First-principles data

compound, case, functional, remark, result
underdense amorphous InGaZnO4 of density 5.24 g/cm³, "O atom (neighbours Ga at 1.88 Å (which has 4 O), Ga at 1.90 Å (4 O), Zn at 1.98 Å (4 O)), no defects, quench #2, broadening = 1 eV, energy calibrated to expt. ZnO peak", r²SCAN with half a core hole, such values missed their lab check; a learned potential made the glass, rising-edge energy at 0.25 Mb in the O K-edge absorption spectrum 532.30 eV; center of mass of the O K-edge XAS spectrum between 528 and 548 eV 538.93 eV; energy position of peak 1 of 2 in the O K-edge X-ray absorption near-edge structure 534.9 eV; energy of the 2nd of 2 peaks in the O K-edge XANES 539.0 eV
"amorphous mixed oxide of indium, gallium and zinc in the atomic proportions 1:1:4", "mean spectrum of 8 random O atoms, no defects, quench #2, broadening = 1 eV, energy calibrated to expt. ZnO peak", r²SCAN with a full core hole, such values missed their lab check; a learned potential made the glass, rising-edge energy at 0.25 Mb in the O K-edge absorption spectrum 532.14 eV; center of mass of the O K-edge XAS spectrum between 528 and 548 eV 538.53 eV; energy position E_max of the only O K-edge XAS maximum 534.5 eV
"amorphous mixed oxide of indium, gallium and zinc in the atomic proportions 1:3:6", "O atom (neighbours Zn at 1.91 Å (which has 3 O), Ga at 1.93 Å (4 O), Zn at 1.99 Å (4 O), Zn at 2.17 Å (4 O); 2.67 Å from the defect) at an O vacancy (charge 0; the missing O was bonded to 1 Ga and 3 Zn; nearest metals Zn at 1.5 Å, Ga at 1.5 Å, Zn at 2.0 Å, Zn at 2.3 Å and Zn at 3.4 Å), broadened by 1 eV, energy scale aligned to the experimental peak of ZnO", r²SCAN with half a core hole, such values missed their lab check; a learned potential made the glass, rising-edge energy at 0.25 Mb in the O K-edge absorption spectrum 531.94 eV; center of mass of the O K-edge XAS spectrum between 528 and 548 eV 538.86 eV; energy position of peak 1 of 5 in the O K-edge X-ray absorption near-edge structure 533.3 eV; energy of the 2nd of 5 peaks in the O K-edge XANES 535.5 eV; position of the 3rd of 5 oxygen K-edge X-ray absorption peaks 536.9 eV; O K-edge NEXAFS peak position (4th of 5) 538.7 eV
"amorphous mixed oxide of indium, gallium and zinc in the atomic proportions 10:1:1", "O atom (neighbours In at 2.15 Å (which has 3 O), In at 2.17 Å (5 O), In at 2.19 Å (5 O), In at 2.37 Å (6 O); 2.45 Å from the defect) at an O vacancy (charge 0; the missing O was bonded to 3 In; nearest metals In at 1.5 Å, In at 1.9 Å, In at 2.6 Å, In at 3.0 Å and In at 3.5 Å), broadened by 1 eV, energy scale aligned to the experimental peak of ZnO", LAK with a full core hole on r²SCAN geometries, such values missed their lab check; a learned potential made the glass, rising-edge energy at 0.25 Mb in the O K-edge absorption spectrum 531.19 eV; center of mass of the O K-edge XAS spectrum between 528 and 548 eV 538.10 eV; energy position of peak 1 of 2 in the O K-edge X-ray absorption near-edge structure 533.5 eV; energy of the 2nd of 2 peaks in the O K-edge XANES 538.4 eV